1. monoclinic lead tin selenide (Pb3SnSe4) (C2/m), (010)-oriented surface, 4.3 Å film: DFT-r2SCAN VBM depth below vacuum 4.85 eV
2. orthorhombic AuAgCu2 intermetallic (Pmmm), (110)-oriented surface, 6.6 Å film: DFT-PBEsol work function Φ 4.91 eV
3. MgSc3Pd2 (P4/mmm): MACE-MPA-0 (machine-learned potential) lowest optical-branch frequency at the BZ center (negative for an imaginary mode) 71.47 cm^-1
4. γ-H4NBr (P4/nmm), sheet, 1 layer: DFT (LDA) direction-averaged hole mass m_h (harmonic mean) 4.342 m₀
5. orthorhombic Ti3Mn5In intermetallic (Imm2): DFT-PBEsol atomic volume 12.9 A^3/atom
6. cubic ZrAgZn2 intermetallic (Fm-3m), Al replacing Zn, 1 in 16: DFT-PBEsol DOS near E_F (about ±0.4 eV) 0.437 states/eV per atom
7. Nb2Pd9In (P4/mmm), Pt substituting for Pd (site 4 of 4), 1 in 18: PET-OMat-S (machine-learned potential) substitution energy E_sub -0.24 eV
8. monoclinic ordered In0.8Al0.2P0.4Sb0.6(100) surface (C2), 14.6 Å film: HSE12s+SOC calculated lowest direct bandgap 1.315 eV
9. Mg2La3In (P4/mmm): DFT-HSE06 (remark: doubtful: it includes the strain energy of another functional's geometry) formation energy -0.32 eV/atom
10. rhombohedral scandium zinc nitride (Sc3ZnN) (R-3c), (10-10)-oriented surface, 3.5 Å film: optB88-vdW work function Φ 2.07 eV
11. L21 ZrAu2In: BLYP DOS near E_F (about ±0.4 eV) 0.386 states/eV per atom
12. trigonal lithium copper arsenide (Li2CuAs) (P-3m1): DFT-PBEsol DOS near E_F (about ±0.4 eV) 0.080 states/eV per atom
13. magnesium tantalum nitride (Mg2TaN3), (100)-oriented slab, about 10 Å thick ({11-20} on the underlying hexagonal axes), with Zn for the outermost Mg: DFT-PBEsol average nearest-neighbor distance 1.941 Å, thickness between the outermost atoms 8.147 Å, nearest-neighbour separation between a substitutional atom and the host film 1.901 Å
14. cubic FeCo2Ga intermetallic (Fm-3m), Au replacing Fe, 1 in 8: DFT-PBEsol substitution energy E_sub 1.46 eV
15. hexagonal YZn2Ga intermetallic (P63/mmc): DFT-HSE06 DOS near E_F (about ±0.2 eV) 0.139 states/eV per atom
16. CrPt6Cu (Fm-3m), neutral Cr-on-Cu antisite, 32-atom cell: DFT-r2SCAN average displacement of first-nearest-neighbor atoms away from the defect site 0.002 Å, maximum atomic displacement in the host lattice 0.002 Å
17. hexagonal lanthanum gold arsenide (LaAuAs) (P63/mmc), (11-20)-oriented surface, 8.8 Å film: DFT-HSE06 calculated band-gap energy 0.00 eV
18. monoclinic cesium silver selenide (CsAg3Se2) (C2/m), (100)-oriented surface, 22.8 Å film: DFT (LDA) work function Φ 4.03 eV
19. monoclinic thallium copper bismuth chloride (TlCuBiCl6) (C2): DFT-HSE06 calculated gap between the highest occupied and lowest unoccupied levels 2.156 eV, highest spin magnetic moment among all atomic sites 0.657 μB
20. Y6AuAg5 (P2/m), (001) surface, 15.2 Å film: DFT-r2SCAN average nearest-neighbor distance 3.019 Å, geometric slab thickness excluding atomic radii 12.84 Å, minimum atomic pair distance r_min 2.986 Å
21. orthorhombic ScZrGa4 intermetallic (Imm2): DFT-PBEsol atomic volume 17.2 A^3/atom
22. Co2AgCu (I4/mmm), (100) surface, 5.3 Å film: HISS (remark: doubtful) work function Φ 4.08 eV
23. monoclinic Sb2OSSe (C2/m), two-dimensional structure, 2 layers: DFT (LDA) VBM depth below vacuum 5.23 eV
24. monoclinic ordered In0.5Ga0.5P(010) surface (Cm), 8.0 Å film: HISS VBM depth below vacuum 6.01 eV
25. tetragonal CaAg2Ga2 intermetallic (I4/mmm), Sn replacing Ga, 1 in 18: DFT-r2SCAN substitution energy E_sub 0.08 eV
26. Zr4CuC2N (R-3m): DFT-PBEsol DOS near E_F (about ±0.2 eV) 0.600 states/eV per atom, Voigt–Reuss–Hill shear modulus 107.9 GPa, VRH Young's modulus 271.3 GPa, C11 363.5 GPa, C12 89.75 GPa, C13 133.6 GPa
27. monoclinic magnesium cadmium zinc oxide (Mg2CdZn4O7) (Cm), neutral Cd self-interstitial, 28-atom cell: DFT-HSE06 calculated largest gap near E_F 2.261 eV, calculated gap between the highest occupied and lowest unoccupied levels 2.261 eV
28. Zr2Sb (I4/mmm): DFT-PBEsol calculated band-gap energy 0.00 eV
29. V2Ga, (110) film, about 11 Å thick: DFT-r2SCAN work function Φ 4.67 eV
30. Pd2Zn3 (R-3m), Hg substituting for Zn (next to 6 Pd and 8 Zn), 1 in 21: MACE-MPA-0 (machine-learned potential) substitution energy E_sub 0.97 eV
31. VSiTe (P4/nmm), I substituting for Te, 1 in 8: optB88-vdW (remark: doubtful: it includes the strain energy of another functional's geometry) substitution energy E_sub -0.05 eV
32. monoclinic Mg3Zn3S5Se (Cm): PET-OMat-S (machine-learned potential) Voigt–Reuss–Hill shear modulus 24.15 GPa, VRH Young's modulus 63.75 GPa, Poisson's ratio from the Hill-averaged bulk and shear moduli 0.320, aggregate compressional wave velocity V_P 5.368 km/s, v_t (polycrystal) 2.762 km/s, elastic Debye temperature θ_D 327.5 K